Computed values

Task: estimate the r2SCAN result for Mg at the Σ5 (210)[001] symmetric tilt grain boundary in fcc Cu (substituting for Cu 2.6 Å from the boundary plane, one solute atom per 0.86 nm²) (remark: this method missed its lab check).
Answer: segregation energy from a substitutional site in bulk Cu (negative if bound) -0.08 eV